Calculated properties

[r2SCAN] K2Li4LaAcAs4 (C2/m) (remark: doubtful): mean electron effective mass = 0.77 electron masses
[PET-MAD-S 1.6 (machine-learned potential)] ordered In0.5Al0.5Sb (R3m): volume = 32 Å³ per atom